Compound; Symmetry; Case; Functional; Result
orthorhombic NbTaO5; Pmc21; -; PBEsol; longest distance from Ta to its first shell of neighbours 2.049 Å
orthorhombic ordered CuTa0.5Nb0.5S3; Pmc21; uniaxial strain ε = +0.8% along [010]; PBE; "longest distance from Ta to its first shell of neighbours 2.813 Å; mean transverse strain -0.226 %"
orthorhombic ordered Ta0.25Nb0.75Bi; Pmm2; under 3 GPa; PBE; "longest distance from Ta to its first shell of neighbours 2.874 Å; change in volume -2.546 %"
AlTaO4; Cmc21; -; PBEsol; longest distance from Ta to its first shell of neighbours 2.023 Å
orthorhombic Ta3CN2; Amm2; -1.5% equibiaxial strain in (001); PBE; "longest distance from Ta to its first shell of neighbours 2.181 Å; strain normal to the (001) plane 1.113 %"
ScPb2TaO6; Amm2; +0.5% uniaxial strain along [001]; PBEsol; "longest distance from Ta to its first shell of neighbours 1.958 Å; mean transverse strain -0.104 %"
orthorhombic ordered Ta0.5Nb0.5N; Ama2; -1.6% equibiaxial strain in (100); PBE; "longest distance from Ta to its first shell of neighbours 2.226 Å; strain normal to the (100) plane 0.586 %"
monoclinic ordered YTa0.5Nb0.5O4; C2; uniaxial strain ε = +3% along [010]; r2SCAN; "longest distance from Ta to its first shell of neighbours 1.936 Å; mean transverse strain -0.596 %"